[TASK] V_O with 2 added H near the a-Al2O3/a-InGaZn4O7 interface, at a depth of 2.2 Å in amorphous InGaZn4O7 from interface 1 (remark: one site in one model; shallow levels aren't counted; the passivant doesn't stay bonded at the defect; includes a wider rearrangement of the stack): energetically favored charge state with the Fermi level at the top of the valence band of amorphous InGaZn4O7 = 4 e, defect charge state with the Fermi level at the conduction band edge of amorphous InGaZn4O7 = 0.00 e
[HISS] an O vacancy with added N near the interface of amorphous HfO2 on amorphous InGaZn4O7, 0.9 Å into the amorphous InGaZn4O7 from interface 2 (remark: one site in one model; shallow levels aren't counted; includes a wider rearrangement of the stack): energetically favored charge state with the Fermi level at the top of the valence band of amorphous InGaZn4O7 = 4 e, defect charge state with the Fermi level at the conduction band edge of amorphous InGaZn4O7 = -1 e